First-principles data

Formula & Functional & Remark & Transition-state Zr–F bond length for the bond being broken [Å] & Al···F distance in the TS geometry (bond making) [Å] & Q_ads^TS (Bader, net) [e] & Zero-point energy contribution to the forward activation barrier [eV] \\
\hline
elementary reaction Al(CH3)2(ads) + ZrF4(ads) → Al(CH3)2F(ads) + ZrF3(ads) on the Al-terminated (110) surface of ZrAl3 (D0_23) & rev-vdW-DF2 & the saddle has no imaginary mode on a rigid slab & 3.20 & 1.93 & -1.35 & -0.01 \\